orthorhombic BaSrAl2Ge2N6 (space group #26) was studied in G0W0 from r²SCAN, where its theoretical band gap by G0W0 equals 3.63 eV.
Ti6Sn4W3MoO32 (space group P1) was studied in G0W0 from r²SCAN, where its theoretical band gap by G0W0 equals 3.70 eV.